First-principles data

ordered Hf0.25Zr0.75O2(010) [Immm], 10.4 Å film | GGA-PBEsol (remark: doubtful: it includes the strain energy of another functional's geometry) | surface energy 1.16 J/m²